Simulation summary

According to r²SCAN, the (210) face of AgAl₂ (Fm3̄m) has an E_vac − EF of 4.15 eV.

According to r²SCAN, the (100) face of HfAl₂ (Cmmm) has an E_vac − EF of 4.17 eV.